According to r²SCAN+rVV10, barium nickel bismuth nitride (Ba₂NiBiN) (P4/mmm) has a closest Ni–N contact distance of 1.77 Å, a closest Ba–N contact distance of 3.04 Å and a closest Ba–Bi contact distance of 3.52 Å.
According to DFT-r2SCAN, barium zinc titanium oxide (BaZnTi₂O₆) (C2/c) has an average Bader volume per Ba atom of 25.3 Å³, an average Bader volume per Zn atom of 11.7 Å³, an average Bader volume per Ti atom of 7.9 Å³ and an average Bader volume per O atom of 16.7 Å³.
At the DFT-r2SCAN level, Sr₃Pt₄In₂ intermetallic (C2/m) shows a V/N of 24.8 Å3/atom.
At the DFT-r2SCAN level, H₆K₂O₆Sn (R3̄) shows a shear modulus of elasticity of 16.9 GPa, a modulus of elasticity of 44.3 GPa, a Poisson ratio of 0.31, a density of 3.18 g/cm^3, a bulk modulus (K) of 38.4 GPa and a Ranganathan–Ostoja-Starzewski anisotropy index of 2.1. As measured, it has a density of 3.2 g/cm³.
According to DFT-r2SCAN, Pd₃Sb₂Se₂ (C2/m) has a closest Pd–Se contact distance of 2.48 Å and a closest Pd–Sb contact distance of 2.69 Å.
According to r²SCAN+U, barium scandium neptunium oxide (Ba₃ScNp₂O₉) (Cm) has a ΔE_hull of 23 meV atom⁻¹ and a density of 7.43 g/cm^3.
According to r²SCAN+U+rVV10 shifted to the HSE06 gap, thallium gallium titanium bromide (Tl₂GaTiBr₆) (P1̄) has a zero-frequency electronic refractive index of 2.20, an electronic dielectric constant of 4.85, an index of refraction n for 589 nm light of 2.37, an optical anisotropy Δn in the long-wavelength limit of 0.067, a birefringence Δn at 589 nm of 0.098 and an absorption threshold for vertical transitions at α = 1 μm⁻¹ of 2.49 eV.
At the r²SCAN+rVV10 level, C₁₁H₁₂FIN₄O₃ (P1) shows a ratio of bulk modulus to shear modulus of 1.87, a speed of longitudinal sound waves of 3.46 km s⁻¹, a transverse sound velocity of 1.93 km s⁻¹, a Debye sound velocity v_D of 2.15 km s⁻¹, a θ_D of 300 K and a minimum lattice thermal conductivity of 0.89 W/(m·K).